| compound | symmetry | method | computed band gap [eV] |
|---|---|---|---|
| Na2W2O7 | Cmce | evGW0 | 6.75 |
| Lu2Hf3S9 | C2/m | r2SCAN+D4 | 1.77 |